Calculated properties

Calculations on La<sub>2</sub>SrO<sub>3</sub>S (space group No. 160) with r²SCAN yield a volume of 19.2 Å³ per atom.

Calculations on Hf<sub>2</sub>Sc<sub>3</sub>NaN<sub>6</sub> (space group No. 164) with r²SCAN yield a formation energy of -1.93 eV per atom.

With r²SCAN, we obtain for the TiScN<sub>2</sub> (001) surface (space group No. 141) a surface energy of 1.44 J/m².

With HSE06, we obtain for Ga<sub>15</sub>ScN<sub>16</sub> (space group No. 217) a magnetic moment of 0.00 μB per atom.

Calculations on SnZrTe (space group No. 129) with r²SCAN yield a formation energy of -0.78 eV per atom.

Calculations on the (221) surface of ScGa2Al (space group P4/mmm) with r²SCAN yield a surface energy of 1.18 J/m².

Calculations on Be<sub>2</sub>ZnS<sub>3</sub> (space group No. 36) with r²SCAN yield a density of 3.11 g/cm³, an energy above competing phases of 14 meV/atom and a cohesive energy of 4.12 eV/atom.

Calculations on the (10-11) surface of Fe2Co9Ru (space group P-3m1) with r²SCAN yield a surface energy of 2.59 J/m².

Calculations on La6IrGa2 (space group P-62m) with PBEsol yield a magnetic moment of 0.00 μB per atom.

With r²SCAN, we obtain for Pt<sub>5</sub>NiVTa (space group No. 123) a largest atomic moment of 1.85 μB, a magnetisation of 0.21 T, a size of the spin polarisation at Fermi level of 77 % and a lead of parallel spins over the best other order of 16 meV per magnetic atom.

With r²SCAN, we obtain for CdHPO<sub>3</sub> (space group No. 148) a density of 4.29 g/cm³, an energy above competing phases of -1 meV/atom and a cohesive energy of 4.23 eV/atom.

Calculations on the (10-12) surface of BaP2N4 (space group P6322) with band alignment in G0W0 (on r2SCAN's bands) (remark: about 0.3 eV less on a face of like energy; a learned potential puts a cut that couldn't be used 0.35 J/m² lower) yield an ionisation energy by G0W0 at the most stable face of 6.22 eV and an electron affinity by G0W0 of 1.58 eV.